At the DD-PBE0 on HSE06 geometries level, a Sb-for-Y substitution in cubic Y2O3 (charge +1, spin 1/2, on the Y site with 6 O at a mean 2.28 Å, about C3 symmetry, nucleus: Y with 6 O at 2.24 to 2.36 Å, 3.52 Å from the atom with the most spin, mean of 3 alike) (remark: this charge is never the stable one; the isotropic part lacks core polarization) shows an A_iso(⁸⁹Y) of -1.28 MHz and an anisotropic ⁸⁹Y hyperfine parameter b (A∥ = a + 2b) of 0.10 MHz.